{"formula": "bromellite (BeO)", "case": "W atom occupying a Be lattice site (W_Be)", "xc": "hybrid DFT (HSE06)", "closest tungsten–oxygen distance, charge state -2 [Å]": 1.85, "Δr(W) from the lattice site, q = -2 [Å]": 0.51, "closest tungsten–oxygen distance, charge state -3 [Å]": 1.92, "Δr(W) from the lattice site, q = -3 [Å]": 0.38, "closest tungsten–oxygen distance, charge state -4 [Å]": 2.01, "Δr(W) from the lattice site, q = -4 [Å]": 0.32}